Computed values

Within DD-PBE0 on HSE06 geometries, the N–N complex (N_{O}–N_{O}) in monoclinic hafnia (charge +2, spin 1, on the O site with 3 Hf at a mean 2.08 Å and the O site with 3 Hf at a mean 2.08 Å, about C1 symmetry) (remark: such values missed their lab check; not corrected for spin contamination; values under 150 MHz may be the supercell's) is found to have a DSS of 18225 MHz and an unsigned ZFS E value (electron spin dipolar term only) of 84 MHz. the aqueous [Cu(C6H4N3)(H2O)4]⁺ ion (square pyramidal, doublet, ligand bound by 1 ring N; ligand, in any protonation state: benzotriazole) was studied in B3LYP-D4/C-PCM with no outer waters, where its length of the O–H bond to the most positive H atom equals 0.972 angstrom, its zero-point energy (ZPE) equals 512.9 kJ/mol and its coordination number of the Cu center equals 5. the gas-phase dissociative electron attachment e⁻ + InMe2(acac) → InMe(acac)⁻ + CH3 (acac: acetylacetonato) was studied in PBE0-D3(BJ)//ωB97X-D3(BJ) (remark: not checked against measurements), where its minimum energy thermochemically required for the reaction at 0 K equals 1.26 eV. Within DFT-r2SCAN, migration of the Au_{Ir}–v_{Ir} pair in iridium (path: the lowest for long-range travel) (remark: the same calculation in PBEsol missed its lab check) is found to have a migration volume (positive if pressure raises the barrier) of 3.6 Å³, a biaxial strain sensitivity of the activation energy for migration, (111) plane, tension positive, signed minimum over orientations of -169 meV/%, a dE_m/dε for in-plane biaxial strain, (111) plane (ε > 0 in tension, max. over orientations) of -83 meV/%, a minimum strain derivative of the migration barrier over orientations, uniaxial stress along [100] (tensile strain positive) of -190 meV/% and a max. dE_m/dε over orientations (uniaxial stress ∥ [100], tensile ε > 0) of 50 meV/%. Within rev-vdW-DF2, the acac-release step BHOC(CH3)(CHC(CH3)(O))* ⟶ acac* + BH* at the Ni(111) surface (acac: acetylacetonate) (remark: this method missed its lab check) is found to have a barrier height from the adsorbed reactant to the transition state of 1.23 eV. Within r2SCAN+rVV10, ScCp3 adsorbed on α-cristobalite SiO2(101) with 4.9 single silanols per nm² (coverage 0.61 per nm², intact) (remark: this method missed its lab check; partly dissociated, with a bond stretched by over 18%) is found to have an adsorption energy (negative if bound) of -1.23 eV. An Y dopant on a Ti site (Y_{Ti}) in rutile titania was studied in DD-RSH-CAM (remark: this method missed its lab check), where its q_max (stable charge states) equals 1 e and its lowest charge state that is stable equals -1 e. A Ta dopant on a Cd site (Ta_{Cd}) in greenockite (cadmium sulphide) was studied in DFT-HSE06 (remark: spin-orbit coupling matters here, and is left out; less sure for a partly filled d or f shell), where its (+3/+2) thermodynamic transition level above the valence band edge equals 0.97 eV, its (+3/+2) thermodynamic transition level below the conduction band edge equals 1.25 eV, its (+2/+1) thermodynamic transition level above the valence band edge equals 1.47 eV and its (+2/+1) thermodynamic transition level below the conduction band edge equals 0.75 eV. An O atom (neighbours Zn at 1.98 Å (which has 4 O), Zn at 1.99 Å (4 O), In at 2.24 Å (6 O), In at 2.38 Å (6 O)) in amorphous InGaZnO_x (In/Ga/Zn molar ratio 5/1/3) (defect-free, quenched sample 1, 1 eV broadening, energy scale calibrated to ZnO's measured peak) was studied in LAK with a full core hole on r2SCAN geometries (remark: such values missed their lab check; a learned potential made the glass), where its O K-edge absorption threshold (taken at a cross-section of 0.25 Mb) equals 531.44 eV, its centroid energy of the O K-edge absorption spectrum between 528 and 548 eV equals 538.08 eV, its energy position of peak 1 of 4 in the O K-edge X-ray absorption near-edge structure equals 533.5 eV, its photon energy of O K-edge absorption peak 2 of 4 equals 536.3 eV, its position of the 3rd of 4 oxygen K-edge X-ray absorption peaks equals 537.9 eV and its O K-edge NEXAFS peak position (4th of 4) equals 542.8 eV. Within DFT-r2SCAN, a Zn atom (bonded to 4 O; 3.31 Å from the defect) at an O vacancy holding one H (charge -1; as H on metal; the missing O was bonded to 3 In and 1 Zn; nearest metals In at 1.7 Å, Zn at 2.0 Å, Zn at 2.2 Å, Zn at 2.7 Å and Zn at 3.0 Å) in non-crystalline In-Zn oxide of metal composition In:Zn = 1:3 (remark: such values missed their lab check; a learned potential made the glass; it may ionize in a larger cell; metals trap two of the electrons, and in HSE06 such forms are almost never as stable as charge +1) is found to have a C_Q(⁶⁷Zn) of 15.9 MHz and a quadrupolar asymmetry parameter ηQ of 0.77. Within r2SCAN+rVV10 with HSE06 band edges, a Fe dopant on a B site (Fe_{B}) in h-boron nitride (remark: less sure for a partly filled d or f shell; a charge may not be stable; an unsure finite-size correction; the host's gap may be too narrow; this method missed its lab check) is found to have a (+2/+1) thermodynamic transition level above the valence band edge of 0.05 eV and a (+2/+1) thermodynamic transition level below the conduction band edge of 5.46 eV. the first intermediate in the aqueous cleavage of the Ge-N bond of Ge(OH)3-NH2 (a cluster model of the oxidised surface of a nitride of Ge) by F⁻ (3 further explicit waters, etchant at 1 mol/L, associative path; at this point: adduct) was studied in B3LYP-D4/C-PCM, where its Ge–N distance to the leaving group equals 1.856 angstrom, its new-bond length d(Ge–F) equals 1.956 angstrom and its angle between the newly formed bond and the leaving-group bond equals 88 degrees. Within transition-state theory on optB88-vdW//r2SCAN+rVV10, HfCl4 adsorbed on amorphous Ta2O5 with 4.7 OH/nm² (1.27 nm² cell, gas at 10 Pa) (remark: not checked against measurements; one patch of a glass that a learned potential made; the slab has a lower form) is found to have a log10(equilibrium coverage) of the molecularly adsorbed species at 250 °C, as a fraction of sites and with reactions neglected of 0.0. Within PBE0-D3(BJ)//ωB97X-D3(BJ), the gas-phase dissociative electron attachment e⁻ + CH2BrI → CHBrI + H⁻ (remark: not checked against measurements) is found to have a minimum energy thermochemically required for the reaction at 0 K of 3.36 eV. A Zn atom (neighbours O at 1.93, 1.95, 1.97 and 2.05 Å; nearest metal Ga at 2.99 Å) in amorphous In-Ga-Zn oxide (In:Ga:Zn = 1:2:1) (defect-free, quenched sample 3) was studied in r2SCAN ΔSCF (remark: not checked against measurements; a learned potential made the glass), where its Zn 2p BE shift vs. mean Zn BE of the defect-free film equals -0.01 eV. A Si dopant on a W site (Si_{W}) in tungsten(VI) oxide [P21/c, #14] was studied in DFT-r2SCAN, where its unpaired-spin count for q = +1 equals 1, its unpaired-spin count for q = 0 equals 0.0 and its unpaired-spin count for q = -2 equals 0.0. Within LDA on rescaled PBEsol geometries, the (5 5 -2) surface of W [Im-3m] (unreconstructed, vicinal to (110)) (remark: not checked against measurements) is found to have a vacuum work function of 4.6 eV. Within rev-vdW-DF2, Zn(C2H5)(hfac)(ads) on Ru(0001) (hfac: hexafluoroacetylacetonate) (remark: this method missed its lab check on binding energies) is found to have an adsorption free energy in the harmonic approximation at 200 °C and 10 Pa of -1.43 eV, an adsorption free energy in the harmonic approximation at 300 °C and 10 Pa of -1.11 eV and an adsorption free energy in the harmonic approximation at 400 °C and 10 Pa of -0.79 eV. Within DFT-r2SCAN, molybdenum [Im-3m, #229] (in tension along [100], other stresses relaxed) is found to have a [010] lateral strain at a longitudinal tensile strain of 15% of -4.2 %. Pca2₁ ZrO2 with 6.25% Gd on cation sites and 3.12% F on anion sites (stress-free, one quasi-random Zr30Gd2O62F2 cell, uniform polarization reversal through the tetragonal structure) was studied in DFT-PBEsol (remark: not checked against measurements), where its ferroelectric switching barrier equals 36.2 meV per formula unit, its energy of the switched state relative to the initial state, with the dopant sites unchanged equals 5.2 meV per formula unit and its Ps along c (ΔP/2) equals 50.0 μC/cm². A Ga atom (with a share of the trapped electrons; neighbours O at 1.95, 1.97, 1.98 and 2.21 Å; nearest metal Ga at 2.51 Å; 3.36 Å from the defect) at interstitial H (charge -1; as a hydroxyl; nearest metals Ga at 2.4 Å, Ga at 2.6 Å, Ga at 2.7 Å, Ga at 2.8 Å and Ga at 2.9 Å) in non-crystalline Ga2O3 was studied in DFT-r2SCAN (remark: not checked against measurements; a learned potential made the glass; metals trap two of the electrons, and in HSE06 such forms are almost never as stable as charge +1; includes a lasting rearrangement of the glass; without the cell's charged background, about 0.2 eV higher per unit of positive charge; with the core hole its sign may differ), where its initial-state contribution to the Ga 1s binding energy shift from the average over Ga atoms in the defect-free film equals 0.07 eV and its Ga 1s binding energy shift without final-state effects, relative to the same atom in the absence of the defect equals 0.17 eV. Bis(ethylbenzene)molybdenum adsorbed on a full inhibitor layer of (dimethylamino)trimethylsilane (bound by SiMe3(NMe2) + H* → SiC3H9* + C2H7N; 2.7 per nm²) on amorphous Al2O3 with 7.2 OH/nm² (1.11 nm² cell, gas at 10 Pa) was studied in transition-state theory on optB88-vdW//r2SCAN+rVV10 (remark: not checked against measurements; crowded by its periodic images; one patch of a glass that a learned potential made; the slab has a lower form; with estimated vibrations), where its log10(equilibrium coverage) of the molecularly adsorbed species at 250 °C, as a fraction of sites and with reactions neglected equals -4.2. Within scalar-relativistic r2SCAN, an isolated Mg⁰–Ta⁰ atom pair (lowest electronic state found, head-on collision, by centre-of-mass energy) (remark: not checked against measurements) is found to have a distance of closest approach at 300 eV of 0.759 angstrom, a distance of closest approach at 1000 eV of 0.538 angstrom and a distance of closest approach at 3000 eV of 0.3712 angstrom. Within DFT-r2SCAN, Bi at the Σ5 symmetric tilt grain boundary on the (310) plane with [001] tilt axis in fcc Cu (substituting on the most compressed Cu site, one solute atom per 0.81 nm²) (remark: this method missed its lab check) is found to have a segregation energy ΔE_seg from a bulk Cu substitutional site (negative if bound) of -0.74 eV.